{"compound": "Pm-3m HoMg(100) on Fm-3m VN(100)", "method": "r2SCAN+rVV10", "separation work [J m⁻²]": 2.54, "shortest interatomic distance across the interface [Å]": 2.25, "contact potential difference [eV]": -0.651}
{"compound": "orthorhombic FeSe2 (101) on top of tetragonal Cu2ZnSiTe4 (001)", "method": "r2SCAN+rVV10", "separation work [J m⁻²]": 0.788, "shortest interatomic distance across the interface [Å]": 2.34, "interface dipole [eV]": 0.449}